First-principles data

compound & space group & case & method & result \\
\hline
intermetallic HfPd$_{2}$Cu & I4/mmm & (1 0 0) slab, 9.8-Å-thick slab & r²SCAN+SOC & density of states within about 0.2 eV of the Fermi energy 0.670 states/eV per atom \\
TiWMo2Si8 & P4/mmm, no. 123 & Fe-on-Mo substitution (FeMo), 1 of 8 replaced & r2SCAN meta-GGA & density of states within about 0.4 eV of the Fermi energy 0.223 states/eV per atom \\